DFT results

MgTi3N4 (Cmmm); DFT-r2SCAN; calculated band gap: 0.00 eV
tetragonal Be5CN2 (I-4m2); DFT-r2SCAN; volume: 6.8 Å³/atom
orthorhombic CuYBaS3 (Cmcm); r2SCAN+rVV10; density: 4.69 g/cm³; energy above competing phases: -62 meV/atom; cohesive energy: 5.33 eV/atom
FeN (F-43m); DFT-r2SCAN; net moment: 0.00 μB/atom
cubic ThB6 (Pm-3m); PBEsol, quasi-harmonic to first order; mean linear thermal expansion at 300 K by PBEsol: 5.8 10⁻⁶/K; mean linear thermal expansion from 300 to 1000 K by PBEsol: 7.8 10⁻⁶/K; mean Grüneisen parameter at 300 K by PBEsol: 1.45; thermal pressure coefficient at 300 K by PBEsol: 3.46 MPa/K
K3AsI (P63/mmc); r2SCAN+rVV10; volume: 40.6 Å³/atom
tetragonal SnMgLi2S4 (I-4); DFT-HSE06; calculated least direct gap: 3.62 eV
cubic Cs2SeBr6 (Fm-3m); r2SCAN+rVV10; volume: 33.8 Å³/atom
La4O4Se3 (Amm2); r2SCAN, of the electrons alone, at long wavelengths; refractive index: 2.673; birefringence: 1.097
YAcF6 (Pm-3); DFT-r2SCAN; energy of formation: -4.29 eV/atom
cubic PtCaSi (F-43m); DFT-r2SCAN; net moment: 0.00 μB/atom
orthorhombic CuY2RbS4 (Cmcm); DFT-r2SCAN; net moment: 0.00 μB/atom
orthorhombic ordered Sn0.75Si0.25O2 (Cmmm); a calculation of effective masses (r2SCAN on HSE06's structure, without spin-orbit coupling); hole mass in the lightest direction: 1.44 mₑ; hole mass in the heaviest direction: 2.40 mₑ; holes' distance to the next band at their edge: 0.72 eV; electrons' least distance to the next band, among the states near their edge: 3.50 eV; holes' least distance to the next band, among the states near their edge: 0.61 eV
cubic Al16Co7Li6 (Fm-3m); DFT-PBEsol; energy of formation: -0.39 eV/atom
rhombohedral LuKO2 (R-3m), gap: HSE06, wavelength: 589, thickness: 500; r2SCAN with independent particles and HSE06's gap, where absorption reaches 1 per μm; photon energy at which absorption reaches 1 per μm: 5.49 eV
monoclinic GaFeTl2Se4 (Cm); r2SCAN+rVV10; largest atomic moment: 3.60 μB; magnetisation: 0.00 T; lead of parallel spins over the best other order: -40.9 meV per magnetic atom
trigonal ordered Na0.5Li0.5HgAs (P-3m1), temperature: 300; DFT-r2SCAN; Seebeck coefficient without doping at 300 K on which both models of scattering agree: -31 μV/K
BaInGe5 (Cmc21); r2SCAN+rVV10, from the Fermi surface; mean plasma frequency: 3.20 eV
rhombohedral SnBi2Se4 (R3m); r2SCAN+rVV10; density: 6.87 g/cm³; energy above competing phases: 35 meV/atom; cohesive energy: 3.18 eV/atom; states at Fermi level: 0.00 per eV per atom
tetragonal Nb3Hf2H (I-4m2); DFT-r2SCAN; net moment: 0.00 μB/atom
orthorhombic Pt3RuCsP2 (Amm2); DFT-r2SCAN (remark: the magnetic order is undecided); largest atomic moment: 0.63 μB; magnetisation: 0.00 T; size of the spin polarisation at Fermi level: 0.0 %; lead of parallel spins over the best other order: -4 meV per magnetic atom
trigonal Ca2SrI6 (P312), temperature: 300; Boltzmann equation in PET-MAD, on a structure that the potential relaxed and DFT didn't; share of the lattice thermal conductivity that is tunnelling between modes at 300 K by the Boltzmann equation in a learned potential: 19 %; share of the heat-carrying phonons' scattering that is by four-phonon collisions at 300 K by the Boltzmann equation in a learned potential: 19 %; free path beyond which half of the heat is carried at 300 K by the Boltzmann equation in a learned potential: 8.6 nm
rhombohedral InLuNa2O4 (R-3m); r2SCAN+rVV10; volume: 12.6 Å³/atom
tetragonal Hf3Si2 (P4/mbm); PBEsol, at 300 K with vibrations; volume at 300 K with vibrations by PBEsol: 17.70 Å³ per atom
cubic PbCsI3; DFT-r2SCAN; mean electron mass: 0.22 m_e
orthorhombic GeF2 (P2_12_12_1); DFT-r2SCAN; energy of formation: -2.18 eV/atom; vs measured: formation enthalpy = -157.35 kcal/mol (298 K)
monoclinic TlI3 (C2/m); DFT-r2SCAN; density: 5.44 g/cm³; energy above competing phases: 25 meV/atom; cohesive energy: 1.84 eV/atom
cubic IrNbGe (F-43m); PET-OMAD, quasi-harmonic to first order (on a structure that the potential relaxed and DFT didn't); mean linear thermal expansion at 300 K by a learned potential: 7.4 10⁻⁶/K; mean linear thermal expansion from 300 to 1000 K by a learned potential: 7.8 10⁻⁶/K; mean Grüneisen parameter at 300 K by a learned potential: 1.86; thermal expansion along a at 300 K by a learned potential: 7.4 10⁻⁶/K; thermal expansion along b at 300 K by a learned potential: 7.4 10⁻⁶/K; thermal expansion along c at 300 K by a learned potential: 7.4 10⁻⁶/K
rhombohedral Ac2GeBr (R-3m); DFT-r2SCAN; phonon-limited resistivity at 300 K: 44.7 μΩ cm
trigonal MgCl2 (P-31m), gap: HSE06, wavelength: 589, thickness: 500; an independent-particle absorption spectrum (r2SCAN, shifted to HSE06's gap); calculated height of the onset of absorption above the band gap: 0.23 eV; spread of the onset of absorption between polarisations: 0.29 eV; absorption coefficient at 589 nm: 0.00 per μm; limiting solar efficiency of a film 500 nm thick: 0.0 %; refractive index at 589 nm: 1.77; birefringence at 589 nm: 0.007; vs measured: MgCl2 (R-3m): refractive index = 1.59 (298 K)
monoclinic Tl2Li2SiO4 (C2); DFT-r2SCAN; volume: 15.5 Å³/atom
orthorhombic ReMo2NbTe8 (Pmm2); DFT-r2SCAN; mean electron mass: 1.74 m_e